When cubic Mo<sub>3</sub>Mg (Pm-3n) is calculated with HSE, the enthalpy of formation is 0.34 eV/atom. When rhombohedral InB<sub>4</sub>N<sub>2</sub>As<sub>3</sub> (R3m) is calculated with vdW-DF3-opt2 (remark: doubtful: it includes the strain energy of another functional's geometry), the enthalpy of formation is 0.06 eV/atom. We ran PET-OMAD-S (machine-learned potential) on Hf4TaSe8Te2 (P3m1) (remark: doubtful: it includes the strain energy of another functional's geometry) and found that its enthalpy of formation is -1.09 eV/atom. We ran GGA-PBEsol on tetragonal Ag<sub>4</sub>TeSe<sub>5</sub> (I4/m) and found that its enthalpy of formation is -0.05 eV/atom. We ran BLYP on orthorhombic MgZn<sub>4</sub>Se<sub>4</sub>Te (Imm2) (remark: doubtful: it includes the strain energy of another functional's geometry) and found that its enthalpy of formation is -0.82 eV/atom. We ran mBEEF on AuAg2In4 (C2/m) (remark: doubtful: it includes the strain energy of another functional's geometry) and found that its enthalpy of formation is -0.16 eV/atom. When tetragonal Pd<sub>3</sub>Al (I4/mmm) is calculated with r2SCAN-L, the enthalpy of formation is -0.57 eV/atom. When SnZn3Se3Te (R3m) is calculated with MACE-MPA-0 (machine-learned potential), the enthalpy of formation is -0.53 eV/atom.